Relaxed structures from a DFT study of these cases:
- an O vacancy with added N near the interface of orthorhombic HfO2(100) on amorphous SiO2
- an O vacancy near the interface of orthorhombic HfO2(100) on amorphous SiO2

They can include metastable forms and reference structures, such as a clean host or a free molecule. Learned potentials proposed many of the starting structures, and made any amorphous part.

A periodic cell (Hf50NO173Si37, charge +3), relaxed in r2SCAN:
261
Lattice="11.2608 0 0 0.0512 11.2991 0 0 0 25.829" pbc="T T T"
O 11.128 10.246 0.021
O 6.67 1.095 0.128
O 2.834 6.026 0.161
O 4.902 7.66 0.211
O 9.236 1.909 0.296
O 0.292 6.757 0.324
O 7.204 8.846 0.276
O 4.814 4.133 0.432
O 2.416 10.919 0.381
Hf 2.396 1.841 0.912
Hf 9.051 4.114 0.919
Hf 1.055 4.941 0.877
Hf 3.515 9.287 1.037
Hf 4.591 5.885 1.248
Hf 11.227 8.585 1.151
Hf 6.777 10.702 1.218
Hf 5.863 2.79 1.336
Hf 10.408 0.616 1.403
Hf 8.175 7.386 1.386
O 8.729 10.695 1.747
O 4.208 1.59 1.784
O 10.845 3.692 1.822
O 6.523 6.183 1.869
O 1.823 8.426 1.889
O 0.93 1.097 2.441
O 7.661 3.329 2.411
O 2.01 3.408 2.421
O 5.323 10.067 2.405
O 9.881 7.908 2.538
O 8.841 5.592 2.568
O 4.135 7.907 2.646
O 6.462 1.023 2.709
O 3.247 5.585 2.675
O 10.985 10.192 2.659
O 0.72 6.107 2.957
O 7.47 8.595 3.026
O 3.009 10.678 3.035
O 9.755 1.616 3.111
O 5.288 3.956 3.061
Hf 4.586 0.518 3.57
Hf 0.255 2.845 3.565
Hf 7.011 5.1 3.606
Hf 2.392 7.301 3.575
Hf 9.216 9.665 3.667
Hf 5.612 8.565 3.941
Hf 1.249 10.839 3.943
Hf 7.91 1.817 3.974
Hf 3.408 4.058 3.982
Hf 10.254 6.284 3.972
O 3.461 1.954 4.465
O 10.281 4.22 4.501
O 5.785 6.497 4.492
O 1.241 8.748 4.516
O 8.047 11.055 4.524
O 0.498 1.29 5.013
O 7.263 3.564 5.049
O 9.516 8.083 5.041
O 5.03 10.327 5.032
O 2.722 5.814 5.119
O 1.653 3.545 5.21
O 8.411 5.818 5.199
O 10.648 10.342 5.234
O 6.129 1.306 5.292
O 3.916 8.058 5.271
O 4.632 4.252 5.73
O 0.138 6.508 5.736
O 6.892 8.796 5.72
O 2.429 11.039 5.732
O 9.106 2.021 5.754
Hf 2.281 1.793 6.22
Hf 9.065 4.079 6.224
Hf 4.558 6.317 6.232
Hf 0.042 8.603 6.216
Hf 6.82 10.862 6.229
Hf 10.309 0.626 6.545
Hf 5.849 2.884 6.603
Hf 1.346 5.124 6.604
Hf 8.078 7.402 6.551
Hf 3.635 9.653 6.583
O 10.883 3.955 7.138
O 6.386 6.215 7.136
O 4.094 1.76 7.188
O 1.884 8.542 7.157
O 8.627 10.785 7.151
O 0.81 1.141 7.586
O 9.835 7.943 7.637
O 7.621 3.429 7.704
O 3.134 5.652 7.697
O 5.397 10.224 7.686
O 8.754 5.663 7.821
O 10.988 10.16 7.801
O 6.488 1.186 7.925
O 1.961 3.388 7.924
O 4.258 7.96 7.894
O 0.75 6.269 8.348
O 9.731 1.71 8.413
O 5.256 3.964 8.408
O 7.493 8.52 8.382
O 3.053 10.797 8.366
Hf 2.442 7.437 8.801
Hf 9.168 9.721 8.834
Hf 4.711 0.676 8.868
Hf 0.128 2.897 8.866
Hf 6.971 5.178 8.853
Hf 1.178 10.867 9.079
Hf 3.424 4.045 9.236
Hf 10.147 6.421 9.157
Hf 7.905 1.907 9.292
Hf 5.688 8.7 9.255
O 5.772 6.607 9.732
O 10.268 4.338 9.78
O 1.27 8.766 9.788
O 3.537 2.009 9.926
O 8.068 11.158 9.865
O 0.607 1.319 10.125
O 9.562 8.16 10.245
O 2.725 5.861 10.262
O 10.633 10.427 10.342
O 5.02 10.474 10.322
O 7.324 3.69 10.396
O 8.342 5.971 10.419
O 6.17 1.468 10.601
O 3.933 8.187 10.581
O 1.662 3.632 10.671
O 4.691 4.297 10.993
O 11.24 6.478 11.005
O 2.217 10.989 10.951
O 9.207 2.199 11.121
O 6.888 8.923 11.066
Hf 4.531 6.295 11.295
Hf 2.209 1.663 11.429
Hf 9.081 4.27 11.447
Hf 11.255 8.639 11.387
Hf 6.833 10.962 11.627
Hf 10.146 0.507 11.733
Hf 1.393 5.347 11.807
Hf 3.612 9.861 11.821
Hf 8.061 7.508 11.929
Hf 5.995 3.003 12.055
O 6.115 6.392 12.471
O 8.552 11.111 12.519
O 10.94 4.206 12.593
O 1.305 7.633 12.648
O 0.44 1.639 12.654
N 2.293 8.562 12.68
O 3.481 0.751 12.821
O 9.706 8.246 12.826
O 8.75 5.747 12.947
O 3.143 5.976 12.914
O 11.014 10.254 12.953
O 6.102 1.194 13.086
O 5.206 10.238 13.096
O 7.646 3.63 13.191
O 4.524 3.278 13.425
O 1.924 3.624 13.389
Si 0.366 3.029 13.472
Si 4.815 0.434 13.746
O 7.282 8.065 13.782
O 2.344 9.437 13.923
Si 10.189 9.283 14.005
Si 6.214 6.935 14.052
Si 8.068 4.911 14.187
Si 3.292 3.557 14.399
Si 3.378 6.382 14.522
O 4.732 7.264 14.583
O 6.749 5.612 14.821
O 10.994 2.747 14.868
O 0.065 8.519 14.857
O 9.082 9.676 15.099
O 3.417 4.935 15.214
Si 1.617 8.672 15.21
O 4.663 0.605 15.347
O 2.235 7.191 15.28
O 2.85 2.376 15.404
O 9.109 4.865 15.404
O 0.388 0.339 15.92
Si 11.03 1.805 16.193
Si 4.056 1.785 16.338
O 5.06 3.064 16.441
O 9.42 7.364 16.403
O 9.487 1.575 16.584
Si 9.12 8.963 16.59
O 1.728 9.507 16.576
Si 9.481 5.778 16.731
Si 0.53 10.495 17.097
O 7.476 3.092 17.23
O 10.892 5.143 17.213
O 0.571 2.674 17.286
O 10.386 9.695 17.324
O 7.7 9.175 17.365
Si 6.004 3.554 17.679
O 3.606 1.375 17.831
Si 8.659 2.193 17.83
O 8.529 5.514 17.975
O 6.011 5.129 18.081
Si 11.089 3.825 18.165
O 0.917 11.284 18.445
O 8.001 0.984 18.654
O 9.701 3.124 18.664
Si 7.02 8.906 18.849
Si 7.269 5.788 18.919
O 5.523 2.706 18.96
O 5.414 9.047 19.147
O 7.271 7.361 19.188
Si 4.209 1.833 19.303
O 0.733 4.222 19.409
O 1.268 6.851 19.668
Si 8.413 0.078 19.928
O 7.769 9.925 19.853
Si 0.329 10.906 19.916
O 0.523 9.322 19.997
O 10.045 11.25 19.961
O 4.666 0.519 20.092
O 3.266 2.665 20.341
O 7.446 5.061 20.343
Si 1.182 5.399 20.389
O 3.051 8.718 20.39
Si 1.522 8.201 20.536
Si 4.658 8.774 20.58
O 2.655 5.117 20.955
O 1 0.423 21.086
O 5.097 4.311 21.141
O 7.991 0.862 21.247
O 5.165 7.415 21.308
Si 3.583 3.892 21.394
Si 6.589 4.609 21.636
Si 4.68 0.173 21.682
O 0.171 5.492 21.655
O 5.064 9.903 21.677
O 1.04 7.929 22.066
O 7.26 3.266 22.21
O 3.261 0.428 22.354
Si 7.237 1.672 22.38
Si 1.688 0.653 22.512
O 5.734 1.093 22.489
O 6.476 5.75 22.788
Si 0.418 6.613 22.798
Si 5.443 6.999 22.85
O 3.414 3.648 22.997
O 1.397 2.132 23.11
O 4.062 6.683 23.629
O 10.315 6.771 23.646
O 1.216 10.884 23.631
O 6.158 8.195 23.716
O 8.07 1.403 23.753
O 1.568 6.203 23.849
Si 2.525 2.836 24.076
Si 2.788 6.949 24.619
O 3.313 1.731 24.941
O 2.607 8.476 25.14
Si 7.875 1.93 25.232
Si 10.104 6.436 25.224
Si 5.846 8.678 25.202
Si 1.121 11.076 25.209
O 1.868 3.572 25.438
O 10.599 4.774 25.466
O 7.383 3.43 25.605
O 5.172 10.105 25.596
O 0.568 1.246 25.745
O 8.566 5.892 25.796
O 9.609 7.988 25.822

A periodic cell (Hf50NO173Si37, charge +3), relaxed in r2SCAN:
261
Lattice="11.2608 0 0 0.0512 11.2991 0 0 0 25.829" pbc="T T T"
O 11.135 10.251 0.019
O 6.679 1.103 0.124
O 2.841 6.027 0.177
O 4.914 7.655 0.197
O 9.244 1.921 0.295
O 0.294 6.762 0.334
O 7.213 8.849 0.264
O 4.824 4.141 0.432
O 2.424 10.92 0.374
Hf 2.402 1.849 0.906
Hf 9.055 4.123 0.922
Hf 1.061 4.943 0.871
Hf 3.527 9.285 1.016
Hf 11.235 8.594 1.155
Hf 6.786 10.705 1.208
Hf 5.874 2.8 1.336
Hf 4.604 5.892 1.255
Hf 10.415 0.626 1.401
Hf 8.184 7.399 1.391
O 8.737 10.707 1.743
O 4.216 1.602 1.775
O 10.849 3.706 1.825
O 6.534 6.197 1.877
O 1.836 8.438 1.883
O 0.937 1.113 2.435
O 7.668 3.342 2.412
O 2.019 3.424 2.412
O 5.324 10.083 2.39
O 9.888 7.919 2.541
O 8.848 5.605 2.58
O 4.153 7.915 2.623
O 6.471 1.033 2.709
O 3.264 5.602 2.688
O 10.993 10.206 2.656
O 0.731 6.12 2.964
O 7.476 8.622 3.017
O 3.015 10.696 3.037
O 9.762 1.628 3.11
O 5.298 3.971 3.06
Hf 4.59 0.534 3.563
Hf 0.262 2.86 3.565
Hf 7.02 5.112 3.613
Hf 2.408 7.321 3.571
Hf 9.227 9.679 3.666
Hf 5.619 8.584 3.926
Hf 1.255 10.857 3.941
Hf 7.918 1.831 3.975
Hf 3.417 4.074 3.988
Hf 10.269 6.293 3.978
O 3.471 1.972 4.463
O 10.29 4.23 4.513
O 5.804 6.521 4.497
O 1.241 8.764 4.507
O 8.062 11.07 4.531
O 0.503 1.307 5.008
O 9.522 8.095 5.036
O 5.048 10.343 5.021
O 7.272 3.579 5.052
O 2.731 5.831 5.125
O 1.655 3.564 5.207
O 8.423 5.825 5.222
O 3.903 8.083 5.222
O 10.651 10.358 5.232
O 6.14 1.324 5.298
O 4.646 4.269 5.733
O 0.151 6.524 5.741
O 6.9 8.809 5.723
O 2.44 11.06 5.726
O 9.111 2.039 5.757
Hf 2.284 1.814 6.219
Hf 9.073 4.091 6.243
Hf 4.559 6.351 6.218
Hf 0.05 8.617 6.207
Hf 6.834 10.878 6.23
Hf 10.31 0.641 6.549
Hf 5.86 2.905 6.603
Hf 1.356 5.138 6.616
Hf 8.084 7.413 6.555
Hf 3.651 9.672 6.558
O 4.104 1.782 7.193
O 10.883 3.992 7.17
O 6.387 6.231 7.154
O 1.897 8.577 7.152
O 8.627 10.799 7.178
O 0.811 1.152 7.57
O 9.844 7.954 7.622
O 7.618 3.466 7.714
O 3.143 5.664 7.695
O 5.405 10.238 7.676
O 4.301 7.949 7.79
O 10.99 10.171 7.789
O 6.506 1.188 7.929
O 1.978 3.391 7.899
O 8.762 5.691 7.872
O 9.728 1.762 8.403
O 5.269 3.969 8.427
O 0.753 6.286 8.364
O 7.506 8.517 8.399
O 3.073 10.803 8.361
Hf 2.476 7.457 8.774
Hf 9.197 9.7 8.835
Hf 4.714 0.696 8.864
Hf 0.16 2.897 8.868
Hf 6.94 5.235 8.883
Hf 1.197 10.836 9.066
Hf 3.451 4.043 9.246
Hf 10.166 6.446 9.175
Hf 5.673 8.699 9.221
Hf 7.899 1.951 9.285
O 5.707 6.622 9.81
O 1.236 8.747 9.768
O 10.388 4.423 9.891
O 3.532 1.982 9.964
O 8.201 11.21 9.962
O 0.599 1.27 10.076
O 2.685 5.84 10.235
O 9.631 8.146 10.221
O 3.842 8.253 10.327
O 10.655 10.371 10.327
O 5.052 10.489 10.309
O 7.296 3.734 10.398
O 1.612 3.526 10.546
O 8.338 5.995 10.451
O 6.173 1.501 10.583
O 4.589 4.334 11.03
O 2.175 10.927 10.974
O 9.183 2.237 11.069
O 6.858 8.928 11.079
O 0.132 6.615 11.192
Hf 2.156 1.599 11.434
Hf 4.342 6.431 11.355
Hf 0.042 8.683 11.408
Hf 9.044 4.28 11.457
Hf 9.985 0.465 11.633
Hf 6.811 11.005 11.633
Hf 1.296 5.135 11.698
Hf 3.672 9.867 11.807
Hf 5.938 3.075 12.047
Hf 7.933 7.47 11.984
O 5.993 6.21 12.492
O 0.276 1.517 12.58
O 10.909 4.118 12.624
O 8.487 11.121 12.613
O 3.493 8.017 12.732
N 2.157 8.594 12.663
O 3.487 0.711 12.814
O 9.58 8.291 12.757
O 2.809 5.755 12.909
O 10.943 10.255 12.908
O 8.75 5.731 12.973
O 6.081 1.262 13.054
O 5.282 10.281 13.086
O 1.921 3.255 13.223
O 7.683 3.587 13.163
Si 0.303 2.871 13.433
O 4.512 3.3 13.491
Si 4.84 0.457 13.741
O 7.107 7.903 13.826
O 2.24 9.488 13.822
Si 10.084 9.296 13.943
Si 6.106 6.695 14.091
Si 8.114 4.834 14.197
Si 3.181 3.404 14.366
Si 3.167 6.204 14.495
O 4.638 6.822 14.711
O 11.26 8.449 14.67
O 11.036 2.695 14.883
O 6.779 5.444 14.862
Si 1.527 8.652 15.095
O 9.024 9.639 15.094
O 2.995 4.766 15.195
O 2.125 7.177 15.186
O 4.735 0.6 15.348
O 2.815 2.211 15.388
O 9.175 4.804 15.398
O 0.336 0.302 15.934
Si 10.999 1.771 16.217
Si 4.055 1.742 16.339
O 4.971 3.09 16.444
O 9.428 7.324 16.369
O 1.651 9.45 16.476
O 9.444 1.571 16.573
Si 9.09 8.911 16.578
Si 9.489 5.744 16.723
Si 0.501 10.439 17.081
O 7.42 3.081 17.184
O 0.527 2.625 17.329
O 10.887 5.123 17.253
O 10.359 9.64 17.303
O 7.679 9.116 17.364
Si 5.958 3.565 17.655
O 3.628 1.316 17.834
Si 8.6 2.19 17.81
O 8.492 5.506 17.936
O 5.981 5.135 18.072
Si 11.049 3.793 18.192
O 0.95 11.176 18.437
O 7.941 0.987 18.646
O 9.635 3.12 18.654
O 5.51 2.711 18.945
Si 7.253 5.772 18.908
Si 7.007 8.878 18.856
O 5.401 9.02 19.149
O 7.267 7.339 19.219
Si 4.22 1.81 19.298
O 0.676 4.174 19.452
O 1.213 6.819 19.676
O 7.761 9.918 19.837
Si 8.399 0.076 19.901
Si 0.311 10.87 19.906
O 10.036 11.266 19.867
O 4.711 0.515 20.099
O 0.459 9.286 20.052
O 3.26 2.637 20.326
O 7.437 5.018 20.318
O 3.017 8.688 20.347
Si 1.149 5.367 20.402
Si 1.493 8.169 20.538
Si 4.622 8.745 20.569
O 2.637 5.092 20.93
O 0.967 0.401 21.079
O 5.08 4.3 21.123
O 8.017 0.84 21.247
O 5.129 7.39 21.304
Si 3.569 3.872 21.374
Si 6.576 4.582 21.615
Si 4.678 0.151 21.683
O 0.166 5.461 21.689
O 5.008 9.871 21.675
O 1.071 7.891 22.083
O 7.231 3.233 22.193
O 3.251 0.447 22.322
Si 7.244 1.641 22.378
Si 1.675 0.648 22.495
O 5.755 1.027 22.508
O 6.475 5.732 22.762
Si 0.427 6.59 22.819
Si 5.438 6.977 22.841
O 3.402 3.634 22.978
O 1.38 2.126 23.097
O 4.066 6.654 23.634
O 1.224 10.88 23.626
O 10.322 6.778 23.656
O 6.16 8.176 23.701
O 8.086 1.406 23.752
O 1.571 6.175 23.875
Si 2.512 2.829 24.061
Si 2.797 6.934 24.625
O 3.303 1.726 24.927
O 2.618 8.467 25.128
Si 7.885 1.937 25.228
Si 10.109 6.444 25.233
Si 5.858 8.672 25.186
Si 1.128 11.08 25.204
O 1.868 3.574 25.427
O 10.601 4.78 25.466
O 7.391 3.437 25.603
O 5.183 10.101 25.576
O 0.575 1.25 25.739
O 8.571 5.901 25.804
O 9.617 7.997 25.826

A periodic cell (Hf50NO173Si37, charge +2, net moment 1 μB), relaxed in r2SCAN:
261
Lattice="11.2608 0 0 0.0512 11.2991 0 0 0 25.829" pbc="T T T"
O 9.614 7.972 0.014
O 11.152 10.215 -0.001
O 6.691 1.065 0.127
O 2.846 5.991 0.188
O 4.916 7.624 0.228
O 9.248 1.896 0.308
O 7.212 8.826 0.281
O 4.825 4.11 0.438
O 0.295 6.738 0.351
O 2.42 10.891 0.364
Hf 2.396 1.815 0.909
Hf 9.05 4.101 0.942
Hf 1.061 4.911 0.881
Hf 3.522 9.269 1.053
Hf 11.23 8.576 1.168
Hf 6.786 10.678 1.237
Hf 5.872 2.768 1.349
Hf 4.603 5.852 1.282
Hf 10.419 0.595 1.409
Hf 8.179 7.373 1.411
O 4.21 1.568 1.778
O 10.845 3.683 1.837
O 8.741 10.68 1.751
O 6.534 6.167 1.887
O 1.827 8.411 1.894
O 0.933 1.085 2.444
O 7.663 3.312 2.423
O 2.012 3.393 2.407
O 5.314 10.054 2.412
O 8.844 5.579 2.588
O 9.882 7.897 2.558
O 6.464 1.007 2.72
O 3.245 5.572 2.696
O 4.133 7.892 2.657
O 10.99 10.181 2.674
O 0.719 6.096 2.979
O 7.466 8.603 3.027
O 3.001 10.67 3.049
O 9.76 1.597 3.119
O 5.286 3.951 3.058
Hf 4.585 0.504 3.589
Hf 0.255 2.831 3.584
Hf 7.012 5.085 3.636
Hf 2.39 7.29 3.595
Hf 9.222 9.653 3.696
Hf 7.917 1.796 4.001
Hf 3.404 4.045 4.002
Hf 10.256 6.271 4
Hf 5.607 8.554 3.96
Hf 1.247 10.829 3.975
O 3.455 1.94 4.473
O 10.281 4.201 4.523
O 5.783 6.489 4.5
O 1.233 8.739 4.531
O 8.045 11.038 4.544
O 0.494 1.281 5.04
O 5.019 10.314 5.045
O 7.263 3.542 5.06
O 2.716 5.802 5.13
O 9.508 8.072 5.056
O 1.646 3.536 5.209
O 8.41 5.799 5.218
O 6.128 1.287 5.303
O 3.901 8.049 5.274
O 10.649 10.334 5.274
O 4.629 4.235 5.734
O 6.885 8.785 5.723
O 9.109 1.999 5.781
O 0.135 6.502 5.757
O 2.418 11.027 5.761
Hf 2.271 1.788 6.252
Hf 9.063 4.062 6.26
Hf 4.533 6.314 6.258
Hf 0.044 8.591 6.253
Hf 6.807 10.845 6.261
Hf 10.308 0.613 6.61
Hf 5.828 2.862 6.623
Hf 1.347 5.114 6.634
Hf 8.063 7.39 6.574
Hf 3.612 9.631 6.614
O 6.374 6.196 7.138
O 4.092 1.715 7.195
O 10.879 3.941 7.18
O 1.869 8.533 7.193
O 8.617 10.776 7.186
O 0.818 1.124 7.646
O 9.825 7.93 7.645
O 7.6 3.417 7.708
O 3.123 5.639 7.695
O 5.37 10.205 7.705
O 8.748 5.653 7.838
O 6.481 1.148 7.933
O 1.977 3.37 7.891
O 4.248 7.926 7.879
O 10.968 10.156 7.863
O 5.242 3.942 8.42
O 0.741 6.244 8.374
O 7.454 8.513 8.375
O 3.035 10.743 8.424
O 9.717 1.727 8.463
Hf 4.69 0.641 8.912
Hf 0.182 2.877 8.902
Hf 6.926 5.181 8.867
Hf 2.456 7.416 8.877
Hf 9.142 9.674 8.87
Hf 10.155 6.41 9.175
Hf 1.184 10.782 9.17
Hf 7.867 1.9 9.291
Hf 3.413 4.027 9.286
Hf 5.627 8.681 9.294
O 10.32 4.342 9.85
O 5.745 6.61 9.766
O 1.206 8.738 9.814
O 3.455 1.93 9.911
O 8.109 11.164 9.932
O 0.485 1.23 10.207
O 2.714 5.794 10.226
O 9.522 8.105 10.231
O 7.291 3.675 10.391
O 8.356 5.899 10.387
O 10.6 10.322 10.422
O 5.014 10.45 10.385
O 3.776 8.185 10.522
O 6.092 1.476 10.556
O 1.597 3.505 10.563
O 4.614 4.244 11.035
O 6.893 8.917 11.013
O 0.061 6.629 11.085
O 2.139 10.885 11.119
O 9.036 2.103 11.209
Hf 4.443 6.373 11.385
Hf 2.215 1.607 11.485
Hf 9.034 4.215 11.473
Hf 0.059 8.674 11.536
Hf 6.718 10.991 11.553
Hf 10.2 0.543 11.657
Hf 1.224 5.212 11.775
Hf 8.078 7.454 11.764
Hf 5.961 3.084 12.081
Hf 3.537 9.772 12.206
O 10.859 3.901 12.434
O 6.24 6.16 12.384
O 8.493 10.831 12.639
O 0.419 1.487 12.726
O 3.639 0.904 12.785
O 2.935 5.915 12.762
O 9.637 8.358 12.759
O 8.85 5.755 12.926
N 4.385 7.906 12.938
O 1.562 8.65 12.904
O 6.216 1.28 13.059
O 5.366 10.36 13.09
O 10.835 10.411 13.085
O 2.007 3.3 13.188
O 7.648 3.689 13.214
Si 0.387 2.933 13.446
Si 9.392 9.782 13.545
O 4.62 3.409 13.575
O 7.341 8.066 13.596
O 0.753 5.714 13.737
Si 4.928 0.53 13.762
Si 6.29 6.92 13.864
Si 8.108 4.973 14.175
O 4.819 7.603 14.196
O 3.083 10.044 14.18
Si 2.212 6.085 14.274
Si 3.239 3.52 14.363
Si 1.972 8.954 14.539
O 6.808 5.738 14.831
O 11.12 2.889 14.909
O 2.386 7.467 15.037
O 2.939 4.911 15.114
O 8.964 9.699 15.067
O 4.871 0.78 15.361
O 2.871 2.328 15.394
O 9.112 4.861 15.417
O 1.04 9.394 15.783
O 0.26 0.463 15.888
Si 10.994 1.931 16.209
O 9.537 7.392 16.241
Si 4.113 1.873 16.338
O 9.423 1.793 16.535
O 4.959 3.266 16.5
Si 9.051 8.927 16.505
Si 9.515 5.827 16.683
Si 0.367 10.437 16.823
O 7.413 3.243 17.23
O 10.901 5.193 17.238
O 7.634 9.011 17.313
O 10.209 9.766 17.27
O 0.532 2.689 17.383
Si 5.952 3.709 17.709
O 3.68 1.403 17.823
Si 8.607 2.35 17.814
O 8.519 5.701 17.921
O 6.001 5.274 18.143
Si 11.069 3.889 18.206
O 1.043 10.928 18.227
O 7.986 1.122 18.643
O 9.638 3.264 18.68
Si 7.046 8.913 18.855
O 5.527 2.81 18.977
Si 7.308 5.873 18.951
O 5.438 9.035 19.161
Si 4.257 1.866 19.296
O 7.34 7.419 19.37
O 0.725 4.242 19.45
O 10.106 0.072 19.704
O 1.295 6.85 19.701
O 7.841 10.02 19.723
Si 0.405 10.84 19.743
Si 8.511 0.161 19.832
O 4.749 0.55 20.064
O 0.438 9.274 20.062
O 3.292 2.659 20.347
O 7.489 5.04 20.319
Si 1.209 5.405 20.426
O 3.037 8.76 20.382
Si 1.518 8.206 20.565
Si 4.652 8.767 20.58
O 1.103 0.35 20.939
O 2.688 5.109 20.967
O 8.169 0.855 21.237
O 5.128 4.292 21.181
O 5.114 7.403 21.327
Si 3.608 3.878 21.41
Si 4.737 0.178 21.646
Si 6.637 4.594 21.621
O 0.2 5.492 21.691
O 5.088 9.902 21.655
O 1.09 7.917 22.108
O 7.328 3.248 22.171
O 3.311 0.447 22.308
Si 7.34 1.65 22.345
Si 1.719 0.619 22.415
O 5.839 1.056 22.434
O 6.524 5.755 22.756
Si 0.446 6.609 22.837
Si 5.451 6.972 22.855
O 1.403 2.096 23.026
O 3.412 3.621 23.004
O 1.246 10.882 23.579
O 4.093 6.613 23.656
O 10.339 6.771 23.673
O 6.148 8.177 23.722
O 8.116 1.401 23.753
O 1.59 6.175 23.881
Si 2.495 2.793 24.05
Si 2.821 6.91 24.645
O 3.279 1.687 24.917
O 2.643 8.443 25.141
Si 7.892 1.91 25.238
Si 10.111 6.422 25.249
Si 5.849 8.65 25.217
Si 1.136 11.056 25.171
O 1.849 3.541 25.413
O 10.599 4.758 25.475
O 7.391 3.407 25.612
O 5.177 10.078 25.608
O 0.572 1.217 25.727
O 8.571 5.878 25.814
